formula, space group, case, theory, remark, result
amorphous In-Zn-O with In:Zn = 1:1, -, "In atom (bonded to 5 O and 1 H; to 6 O without the defect; 1.95 Å from the defect) at an O vacancy with one H 4.6 Å away (charge -1; as H on metal; the missing O was bonded to 3 In and 1 Zn; the metals nearest to the vacant site are In at 1.7 Å, In at 2.3 Å, In at 2.5 Å, In at 2.5 Å and Zn at 3.5 Å)", DFT (r2SCAN), "not checked against measurements; a learned potential made the glass; it may ionize in a larger cell; metals trap two of the electrons, and in HSE06 such forms are almost never as stable as charge +1; without the cell's charged background, about 0.2 eV higher per unit of positive charge; with the core hole its sign may differ", initial-state In 1s binding-energy shift (relative to its element's mean in the defect-free film) -0.19 eV; initial-state In 1s binding-energy shift (relative to the same atom without the defect) 0.25 eV
Ta5N6, P63/mcm, Co on N's site, RPBE on r2SCAN geometries, not checked against measurements, solution energy (against bulk Co and N2) 2.92 eV